First-principles data

## gaseous Zr(NMe2)(OH)3, name: (dimethylamido)trihydroxozirconium
ωB97M-V without VV10//ωB97X-D3(BJ) results
remark: not checked against measurements
mean static electronic polarizability volume α′: 13.3 Å^3

## AlN(0001) with 0.75 ML NH2 + 0.25 ML NH3 on the surface Al atoms, reaction N-H* + MoO2Cl2 → N-MoO2Cl* + HCl, 1.00 nm² surface unit cell, gas-phase pressure of 10 Pa
transition-state theory on rev-vdW-DF2//r2SCAN+rVV10 results
remark: this method missed its lab check on sticking probabilities; a higher saddle may lie on the way; a lower path may exist; includes a surface proton's move; other bonds change too; the polar slab has an unscreened field; the saddle may be that of another motion
activation energy of the reaction from the adsorbed state, from the local Arrhenius slope at 250 °C: 0.68 eV
log10 k_fwd (k_fwd in s⁻¹, adsorbed reactant) at 250 °C: 6.8

## amorphous indium gallium oxide with an atomic In:Ga ratio of 1:2, O atom (bonded to 2 In and 2 Ga; 3.40 Å from the defect) at an O vacancy holding one H (charge -1; as H on metal; the missing O was bonded to 1 In and 3 Ga; nearest metals In at 2.0 Å, Ga at 2.1 Å, Ga at 2.2 Å, Ga at 2.4 Å and Ga at 3.2 Å)
LAK on r2SCAN geometries results
remark: such values missed their lab check; a learned potential made the glass; metals trap two of the electrons, and in HSE06 such forms are almost never as stable as charge +1
¹⁷O C_Q: 3.85 MHz

## CuAu-ordered GaAlAs2 (P-4m2), Be on Al's site, an ordered alloy, in the growth that favours it most, with chemical potentials relative to the elements of -0.1 eV for Be and -0.94 eV for Al
r2SCAN with HSE06 band edges + a hydrogenic model with r2SCAN's band mass results
remark: not checked against measurements
E_form at the VBM (q = 0): 0.76 eV

## monoclinic (P21/c) HfO2 with Lu on 3.12% of the cation sites and Nb on 3.12% of the cation sites, stress-free, one quasi-random Hf30LuNbO64 cell
HSE06 results
direction-averaged clamped-strain static permittivity: 17.4
lowest principal static κ at fixed strain: 14.5
middle principal static relative permittivity at fixed strain: 17.9
ε_max^S (static, largest principal value): 19.7

## gaseous Se(OEt)2⁻, doublet, anion of: diethoxoselenium
ωB97X-D3(BJ) results
Hirshfeld charge of the selenium atom: -0.09 e
Hirshfeld charge on each ethoxo ligand: -0.46 e
spin population (Hirshfeld) of the selenium atom: 0.67
Hirshfeld spin population on each ethoxo ligand: 0.16

## amorphous In-Ga-Zn oxide (In:Ga:Zn = 1:2:1), In atom (bonded to 6 O at 2.06 to 2.61 Å), defect-free, quenched sample 4
r2SCAN results
remark: such values missed their lab check, which had only other elements; a learned potential made the glass
¹¹⁵In C_Q: -206 MHz
asymmetry parameter η of the electric field gradient tensor: 0.74

## gas-phase reaction SiF3(OSiMe3) → SiF3 + OSiMe3
a collision-limit estimate on PBE0-D3(BJ) results
remark: not checked against measurements
common logarithm of an upper bound on the high-pressure-limit rate constant in s⁻¹ at 200 °C: -45.2
common logarithm of an upper bound on the high-pressure-limit rate constant in s⁻¹ at 300 °C: -33.9
common logarithm of an upper bound on the high-pressure-limit rate constant in s⁻¹ at 400 °C: -26.0

## one Cd atom on a perfect, vacancy-free 1H-WS2 ML sheet (freestanding), activated state for permeation through the membrane
r2SCAN+rVV10 results
sheet deformation energy: 8.89 eV

## CH3CH(C)NC(CH3)NCH(CH)CH3(a) → CH3CH(C)NC(CH3)N(a) + CH3CHCH(a) on the cobalt (0001) surface
harmonic transition-state theory on r2SCAN+rVV10//rev-vdW-DF2 results
remark: the same calculation in rev-vdW-DF2 missed its lab check on barriers; its magnetic state may differ from rev-vdW-DF2's
log10 of the rate constant of the forward reaction in s⁻¹ at 200 °C: 6.8
log10 of the rate constant of the forward reaction in s⁻¹ at 300 °C: 7.9
log10 of the rate constant of the forward reaction in s⁻¹ at 400 °C: 8.8
log10 of the reverse rate constant in s⁻¹ at 300 °C, per site at unit coverages: 3.6

## splitting of molecularly adsorbed H2 into 2 H adatoms on Al/Ni-terminated NiAl(110)
rev-vdW-DF2 results
remark: not checked against measurements
ΔE of reaction with adsorbates at infinite separation: -0.57 eV

## pristine p(2×2)-reconstructed Si(100) with buckled dimers, F atom (bonded to C; one of 2 alike) of intact adsorbed CF2, surface concentration Γ = 0.85 nm⁻²
PBEsol ΔSCF on r2SCAN+rVV10 geometries results
F 1s BE (vs. E_vac of the adsorbate-free surface, one-point calibration to experiment): 691.17 eV

## TaF5(ad) + Al(CH3CH(CH2)CH3)2(ad) → TaF4(ad) + Al(CH3CH(CH2)CH3)2F(ad) on Al3Ta(110) (Al-terminated)
RPBE//rev-vdW-DF2 results
activation energy Ea (reference: reactants adsorbed separately): 0.05 eV

## Pt(MeCp)Me3 adsorbed on bare monoclinic ZrO2(-111), not dissociated, surface concentration 0.75E14 cm-2
r2SCAN+rVV10 results
closest bonding distance of adsorbate H to surface Zr: 2.50 angstrom
largest-magnitude change in Pt-C bond length on adsorption (signed): -0.031 angstrom
largest-magnitude change in C-H bond length on adsorption (signed): 0.011 angstrom

## NiPdTe (Pnma), r2SCAN structure, axes b < c < a
r2SCAN + Boltzmann transport with a constant mean free path results
remark: not checked against measurements
relative resistivity change in a transverse magnetic field (orbital effect, averaged over three axes, B times mean free path of 100 T nm): 2.5 %
relative resistivity change in a transverse magnetic field (orbital effect, averaged over three axes, B times mean free path of 1000 T nm): 51 %
longitudinal orbital MR (three-axis average, field × mean free path = 100 T nm): 1.8 %
longitudinal orbital MR (three-axis average, field × mean free path = 1000 T nm): 32 %

## clean TiN(100) surface, surface Ti atom (bonded to 5 N, and to O of the adsorbate; 0.1 Å below the adsorbate-free surface's top heavy atom) beside intact adsorbed BuOH, surface concentration Γ = 0.86 nm⁻²
r2SCAN ΔSCF on r2SCAN+rVV10 geometries results
remark: its lab check passed, but had no case like this; its calibration, in a metal, may not carry over
binding energy Eb of the titanium 2p3/2 level with respect to the Fermi energy after calibration to one experimental line: 454.88 eV